DFT results

We ran HSE06 on a V_O–Cl complex near the Si(001)/Al₂O₃ interface (a-Al₂O₃ region, 0.2 Å from interface 1 (top face of Si(001) facing Al₂O₃)) (remark: one site in one model; not checked against measurements) and found that its binding energy with respect to atomic Cl (positive = exothermic binding), q = 0 → 0 is 0.80 eV, its Cl binding energy with respect to the isolated atom, Fermi energy at the valence-band edge of Si (positive if binding is favourable) is 2.09 eV, its energy required to remove Cl as a free atom with E_F at the center of the Si bandgap is 1.52 eV and its energy gained on binding a free chlorine atom when the Fermi level lies at the conduction band minimum of silicon is 1.15 eV.